r2SCAN+rVV10//rev-vdW-DF2 run on CHOH on the cymene-covered Ru(10-15) surface (0.6 cymene nm⁻²), 1.69 nm² cell, cymene: p-cymene (remark: the same calculation in rev-vdW-DF2 missed its lab check on clean surfaces; the search may have missed a lower arrangement of the layer; the clean surface's cell may differ in width) finished: adsorption energy penalty vs. the clean surface (positive = weaker binding) = -0.01 eV
r2SCAN+rVV10//rev-vdW-DF2 run on chd adsorbed on Mo(110) precovered with 1.7 C6H6 per nm², 1.75 nm² cell, chd: 1,3-cyclohexadiene (remark: the same calculation in rev-vdW-DF2 missed its lab check on clean surfaces; the clean surface's cell may differ in width) finished: adsorption energy penalty vs. the clean surface (positive = weaker binding) = 0.19 eV
optB88-vdW//rev-vdW-DF2 run on CH3 on acac-precovered Ir(111) (1.9 acac/nm²), 1.61 nm² cell, acac: acetylacetonate (remark: the same calculation in rev-vdW-DF2 missed its lab check on clean surfaces; the clean surface's cell may differ in width) finished: adsorption energy penalty vs. the clean surface (positive = weaker binding) = -0.02 eV